## bare W(110), reaction HfCp(NMe2)3 → C11H22HfN3* + H* (by C-H scission; HfCp(NMe2)3 = (cyclopentadienyl)tris(dimethylamido)hafnium) at a full inhibitor layer of (dimethylamino)trimethylsilane (bound by SiMe3(NMe2) → SiC5H14N* + ½ H2; 2.0 per nm²), 1.48 nm² cell, gas at 10 Pa
transition-state theory on rev-vdW-DF2//r2SCAN+rVV10 results
remark: not checked against measurements; the inhibitors move aside, over an unknown barrier; with estimated vibrations
Arrhenius E_a of the reaction from the adsorbed state at 250 °C: 1.14 eV
log10 of the surface reaction rate constant relative to the adsorbed state, k in s⁻¹, T = 250 °C: -2.8
log10 k_r (reverse reaction, k_r in s⁻¹) at 250 °C: 4.3
log10 of the probability of reaction per gas-surface collision at 250 °C: -17.2

## native copper oxide modeled as Cu₂O(100) with 5.6 bridging OH nm⁻², reaction HfCl4 → HfCl3* + Cl* at a full inhibitor layer of (dimethylamino)trimethylsilane (bound by SiMe3(NMe2) + H* → SiC3H9* + C2H7N; 2.8 per nm²), less one molecule per cell,, 10 Pa gas pressure, 1.43 nm² cell
transition-state theory on optB88-vdW//r2SCAN+rVV10 results
remark: not checked against measurements; from a constrained structure, not a true saddle; with estimated vibrations
Arrhenius E_a of the reaction from the adsorbed state at 250 °C: 0.52 eV
log10 of the surface reaction rate constant relative to the adsorbed state, k in s⁻¹, T = 250 °C: 9.1
log10 k_r (reverse reaction, k_r in s⁻¹) at 250 °C: 7.0
log10 of the forward turnover frequency in s⁻¹ at 250 °C, neglecting the reverse reaction: 4.1

## amorphous WO₃ with an OH density of 4.1 nm⁻², as a model of native W oxide, reaction O-H* + Ru(tmm)(CO)3 → O-Ru(CO)3(tmm·H)* (Ru(tmm)(CO)3 = tricarbonyl(trimethylenemethane)ruthenium) at a full inhibitor layer of acetic acid (bound by AcOH + OH* → C2H3O2* + H2O; 3.4 per nm²), less one molecule per cell,, 10 Pa gas pressure, 1.46 nm² cell
transition-state theory on HSE06-D3(BJ)//r2SCAN+rVV10 results
remark: not checked against measurements; from a constrained structure, not a true saddle; one patch of a glass that a learned potential made; with estimated vibrations
Arrhenius E_a of the reaction from the adsorbed state at 250 °C: 1.01 eV
log10 of the surface reaction rate constant relative to the adsorbed state, k in s⁻¹, T = 250 °C: 3.3
log10 k_r (reverse reaction, k_r in s⁻¹) at 250 °C: 5.8
log10 of the forward turnover frequency in s⁻¹ at 250 °C, neglecting the reverse reaction: -2.5

## Pt(111) (clean surface), reaction RuCp2 → Ru(C5H5)* + C5H5* (RuCp2 = bis(cyclopentadienyl)ruthenium), 10 Pa gas pressure, 1.07 nm² cell
transition-state theory on optB88-vdW//r2SCAN+rVV10 results
remark: r2SCAN+rVV10 missed its lab check on sticking probabilities; a higher saddle may lie on the way; crowded by its periodic images; its electronic state is in doubt; the adsorbed molecule has a nearly broken bond
Arrhenius E_a of the reaction from the adsorbed state at 250 °C: 0.16 eV
log10 of the surface reaction rate constant relative to the adsorbed state, k in s⁻¹, T = 250 °C: 12.1

## methylated amorphous SiO2 (a model of SiOCH), with 2.8 Si-CH3 and 1.4 OH per nm², reaction C2H3O2* + H2 → AcOH + H* at a full inhibitor layer of acetic acid (bound by AcOH + OH* → C2H3O2* + H2O; 0.7 per nm²), 1.45 nm² cell, gas at 10 Pa
transition-state theory on ωB97M-V//r2SCAN+rVV10 results
remark: r2SCAN+rVV10 missed its lab check on layers' densities and losses; one patch of a glass that a learned potential made; the slab may have a lower form
Arrhenius E_a of the reaction from the adsorbed state at 250 °C: 1.68 eV
log10 of the surface reaction rate constant relative to the adsorbed state, k in s⁻¹, T = 250 °C: -6.6
log10 k_r (reverse reaction, k_r in s⁻¹) at 250 °C: 2.9
Arrhenius activation energy for desorption of the gaseous product at 250 °C: 0.38 eV
lg(k_des/s⁻¹) for gaseous product desorption, T = 250 °C: 12.4
log10 of the probability of reaction per gas-surface collision at 250 °C: -19.1

## amorphous Si3N4 with 4.3 NH2 and 4.3 NH per nm², reaction N-H* + Ru(C6H6)(chd) → N-Ru(C6H6)(chd·H)* (Ru(C6H6)(chd) = (benzene)(1,3-cyclohexadiene)ruthenium) at a full inhibitor layer of acetic acid (bound by AcOH + NH2* → C2H3O2* + NH3; 4.3 per nm²), 1.16 nm² cell, gas at 10 Pa
transition-state theory on r2SCAN+rVV10 results
remark: not checked against measurements; a spectator ligand has slipped on or left its metal; its edge-sharing tetrahedra may be unusually reactive; one patch of a glass that a learned potential made; the slab has a lower form; with estimated vibrations
Arrhenius E_a of the reaction from the adsorbed state at 250 °C: 1.99 eV
log10(A / s⁻¹) for the reaction from the adsorbed state at 250 °C: 13.3
log10 of the surface reaction rate constant relative to the adsorbed state, k in s⁻¹, T = 250 °C: -5.9
log10 k_r (reverse reaction, k_r in s⁻¹) at 250 °C: 11.3
log10 of the forward turnover frequency in s⁻¹ at 250 °C, neglecting the reverse reaction: -13.0

## amorphous TiO₂ with 4.1×10¹⁴ OH/cm², reaction O-H* + HfCl4 → O-HfCl3* + HCl at a full inhibitor layer of trimethoxy(propyl)silane (bound by Si(nPr)(OMe)3 + H* → SiC5H13O2* + CH4O; 2.0 per nm²), 10 Pa gas pressure, 1.46 nm² cell
transition-state theory on optB88-vdW//r2SCAN+rVV10 results
remark: not checked against measurements; from a constrained structure, not a true saddle; one patch of a glass that a learned potential made; the rate leaves out the wait in a deeper state, so may be far too fast; the top may be a constrained point on the way into the layer; with estimated vibrations
Arrhenius E_a of the reaction from the adsorbed state at 250 °C: 0.91 eV
log10 of the surface reaction rate constant relative to the adsorbed state, k in s⁻¹, T = 250 °C: 4.7
log10 of the probability of reaction per gas-surface collision at 250 °C: -0.6

## bare TiN(100), reaction Ru(tmm)(CO)3 → Ru(tmm)(CO)2* + CO* (Ru(tmm)(CO)3 = tricarbonyl(trimethylenemethane)ruthenium) at a full inhibitor layer of ethanol (bound by EtOH → C2H5O* + ½ H2; 6.7 per nm²), less one molecule per cell,, 1.78 nm² cell, gas at 10 Pa
transition-state theory on r2SCAN+rVV10 results
remark: not checked against measurements; with estimated vibrations
Arrhenius E_a of the reaction from the adsorbed state at 250 °C: 1.49 eV
log10(A / s⁻¹) for the reaction from the adsorbed state at 250 °C: 11.3
log10 of the surface reaction rate constant relative to the adsorbed state, k in s⁻¹, T = 250 °C: -3.0
log10 k_r (reverse reaction, k_r in s⁻¹) at 250 °C: 9.5
log10 of the forward turnover frequency in s⁻¹ at 250 °C, neglecting the reverse reaction: -11.7

## amorphous HfO₂ with 6.7×10¹⁴ OH/cm², reaction OH* + BuPO3H2 → O2P(OH)Bu* + H2O (BuPO3H2 = butylphosphonic acid), 10 Pa gas pressure, 1.19 nm² cell
transition-state theory on rev-vdW-DF2//r2SCAN+rVV10 results
remark: this method missed its lab check on sticking probabilities; a higher saddle may lie on the way; a lower path may exist; one patch of a glass that a learned potential made; with estimated vibrations
Arrhenius E_a of the reaction from the adsorbed state at 250 °C: 0.16 eV
log10 of the surface reaction rate constant relative to the adsorbed state, k in s⁻¹, T = 250 °C: 11.1
log10 k_r (reverse reaction, k_r in s⁻¹) at 250 °C: 11.9
log10 of the probability of reaction per gas-surface collision at 250 °C: 0.0

## Cu(111) (clean surface), reaction C5HF6O2* + H2O → Hhfac + OH* at a full inhibitor layer of hexafluoroacetylacetone (enol) (bound by Hhfac → C5HO2F6* + ½ H2; 2.7 per nm²), 10 Pa gas pressure, 1.48 nm² cell
transition-state theory on rev-vdW-DF2//r2SCAN+rVV10 results
remark: r2SCAN+rVV10 missed its lab check on layers' densities and losses; includes a rearrangement of the surface
Arrhenius E_a of the reaction from the adsorbed state at 250 °C: 0.83 eV
log10 of the surface reaction rate constant relative to the adsorbed state, k in s⁻¹, T = 250 °C: 3.9

## Mo(110) (clean surface), reaction SiH3(NiPr2) → SiH2(NiPr2)* + H* (SiH3(NiPr2) = (diisopropylamino)silane) at a full inhibitor layer of aniline (bound by aniline → C6H6N* + ½ H2; 2.6 per nm²), 10 Pa gas pressure, 1.54 nm² cell
transition-state theory on rev-vdW-DF2//r2SCAN+rVV10 results
remark: not checked against measurements; with estimated vibrations
Arrhenius E_a of the reaction from the adsorbed state at 250 °C: 1.33 eV
log10 of the surface reaction rate constant relative to the adsorbed state, k in s⁻¹, T = 250 °C: -0.8
log10 of the probability of reaction per gas-surface collision at 250 °C: -14.5

## amorphous Ta₂O₅ with 4.7×10¹⁴ OH/cm², reaction [C6H5N]H* + Ru(EtCp)2 → [C6H5N]Ru(EtCp)* + EtCpH (Ru(EtCp)2 = bis(ethylcyclopentadienyl)ruthenium) at a full inhibitor layer of aniline (bound by aniline + OH* → C6H6N* + H2O; 3.9 per nm²), 10 Pa gas pressure, 1.27 nm² cell
transition-state theory on rev-vdW-DF2//r2SCAN+rVV10 results
remark: not checked against measurements; a higher saddle may lie on the way; a spectator ligand has slipped on or left its metal; an unconfirmed saddle; one patch of a glass that a learned potential made; the slab has a lower form; with estimated vibrations
Arrhenius E_a of the reaction from the adsorbed state at 250 °C: 3.79 eV
log10 of the surface reaction rate constant relative to the adsorbed state, k in s⁻¹, T = 250 °C: -24.5
log10 k_r (reverse reaction, k_r in s⁻¹) at 250 °C: 7.2
log10 of the probability of reaction per gas-surface collision at 250 °C: -37.6

## Ru(0001) (clean surface), reaction Ta(NMe2)5 → C10H29N5Ta* + H* (by C-H scission; Ta(NMe2)5 = pentakis(dimethylamido)tantalum), 10 Pa gas pressure, 1.01 nm² cell
transition-state theory on optB88-vdW//r2SCAN+rVV10 results
remark: r2SCAN+rVV10 missed its lab check on sticking probabilities; with estimated vibrations
Arrhenius E_a of the reaction from the adsorbed state at 250 °C: 0.18 eV
log10 of the surface reaction rate constant relative to the adsorbed state, k in s⁻¹, T = 250 °C: 11.4
log10 k_r (reverse reaction, k_r in s⁻¹) at 250 °C: 3.2
log10 of the probability of reaction per gas-surface collision at 250 °C: 0.0

## amorphous Al₂O₃ with 7.2×10¹⁴ OH/cm², reaction O-H* + MoO2Cl2 → O-MoO2Cl* + HCl at a full inhibitor layer of trichloro(propyl)silane (bound by Si(nPr)Cl3 + H* → SiC3H7Cl2* + HCl; 2.7 per nm²), less one molecule per cell,, 10 Pa gas pressure, 1.11 nm² cell
transition-state theory on rev-vdW-DF2//r2SCAN+rVV10 results
remark: not checked against measurements; a higher saddle may lie on the way; one patch of a glass that a learned potential made; the slab has a lower form; with estimated vibrations
Arrhenius E_a of the reaction from the adsorbed state at 400 °C: 0.69 eV
log10 of the surface reaction rate constant relative to the adsorbed state, k in s⁻¹, T = 400 °C: 8.1
log10 k_r (reverse reaction, k_r in s⁻¹) at 400 °C: 9.0
log10 of the probability of reaction per gas-surface collision at 400 °C: -3.4

## amorphous InGaZnO₄ with 6.9×10¹⁴ OH/cm², reaction HfCl4 → HfCl3* + Cl*, 10 Pa gas pressure, 1.16 nm² cell
transition-state theory on optB88-vdW//r2SCAN+rVV10 results
remark: r2SCAN+rVV10 missed its lab check on sticking probabilities; a lower path may exist; an unconfirmed saddle; includes a rearrangement of the surface; one patch of a glass that a learned potential made; other bonds change too; the adsorbed molecule has a nearly broken bond; the slab has a lower form; with estimated vibrations
Arrhenius E_a of the reaction from the adsorbed state at 250 °C: 1.34 eV
log10 of the surface reaction rate constant relative to the adsorbed state, k in s⁻¹, T = 250 °C: -0.1
log10 of the forward turnover frequency in s⁻¹ at 250 °C, neglecting the reverse reaction: -0.1